1. Mg-substituted Pbca ZrO2 (antipolar orthorhombic), Mg/(all cations) = 6.25%, compensating O vacancy site fraction = 3.12%, clamped to the polar phase's (001) plane at +2% biaxial strain, in its own lowest orientation, one quasi-random Zr30Mg2O62 cell: HSE06 on r2SCAN+rVV10 geometries (remark: not checked against measurements) top of the occupied states relative to that of the polar orthorhombic Pca2_1 film, anion-aligned -0.02 eV, ΔE_C relative to the polar Pca21 film (aligned at the anions) -0.14 eV